[r2SCAN+rVV10] Tl3BiSb2Te6 in C2/m: Tl 6s orbital occupancy per atom = 1.9, occupied Tl 6s band center relative to the valence band maximum = -5.32 eV, Tl 6p orbital occupancy per atom = 1.2, Bi 6s orbital occupancy per atom = 2.0, occupied Bi 6s band center relative to the valence band maximum = -11.15 eV, Bi 6p orbital occupancy per atom = 2.6
[DFT-r2SCAN] orthorhombic Zr2MgN3 in Pnma: density of states at the Fermi level = 0.16 per eV per atom